Simulation summary

Ta₂BS₂ (space group R-3m); r²SCAN+rVV10; heat of formation -1.07 eV per atom